First-principles data

| crystal | symmetry | method | energy of formation [eV/atom] |
|---|---|---|---|
| TiW$_{3}$Co$_{8}$ | P$\bar{4}$m2 | SevenNet-l3i5 (machine-learned potential) | -0.20 |